Calculated properties

[CCSD(T)//ωB97X-D3(BJ)] the gas-phase dissociative ionization e⁻ + RhCl(CO) → RhCl + CO⁺ + 2 e⁻ (remark: not checked against measurements; a ground state's spin is unsure): thermochemical threshold energy at 0 K = 15.95 eV